{"compound": "rhombohedral Zr2CO", "space_group": "R-3m", "system": "(10-17) surface", "method": "r2SCAN meta-GGA", "surface energy per unit area [J m⁻²]": 1.8}
{"compound": "tetragonal MgMnTe2", "space_group": "P-4m2", "system": "(201) surface", "method": "r2SCAN+rVV10", "surface energy per unit area [J m⁻²]": 0.6}
{"compound": "triclinic ZrBe8Sn7As12P4", "space_group": "P1", "system": "(-121) surface", "method": "r2SCAN meta-GGA", "surface energy per unit area [J m⁻²]": 0.9}
{"compound": "Mn5Si3-type Y5Si3", "system": "(10-12) surface", "method": "r2SCAN meta-GGA", "surface energy per unit area [J m⁻²]": 1.2}